At the VASP (PBEsol with hybrid band edges) level, ZnTe, doped with 10^17.4 cm⁻³ P, grown at 1000 °C with anion share 0.43 and 10^0 bar of hydrogen, annealed at 400 °C (remark: in holes, at the solubility limit) shows a log10 of the doping limit per cm³ of 19.20. According to r²SCAN+rVV10, the (001) surface plane of LaZrBi [I4/mmm, No. 139] has a surface energy of 0.8 J/m². According to HSE (32% exact exchange), Sn in Al28Ga19B1N48 at −2% strain has an energy over the unstrained binaries of 88 meV per cation. At the DFT code (PBEsol) level, Si: the Si(001) surface with 2 Cl and 1 O added, structure b742dd shows an energy from the start of -0.11 eV. At the r2SCAN level, BaSrO<sub>2</sub> [R-3m, No. 166] shows a magnetic moment of 0.0 μB per atom. At the HSE06 level, Cs3LuAs2 [Pccm] shows a theoretical band gap of 1.2 eV. According to DD-r²SCANH, B<sub>4</sub>O<sub>5</sub>S [P1, No. 1] has a theoretical band gap of 8.1 eV. At the VASP (PBEsol with hybrid band edges) level, ZnTe–10% CdTe solid solution with 10^19.35 cm⁻³ P doping, grown at 1000 °C (anion share 0.5) shows a log10 of the holes per cm³ of 19.34, an acceptor level of 0.0452 eV, a log10 of the compensating charge per cm³ of 17.53 and a supersaturation of 0.133 eV.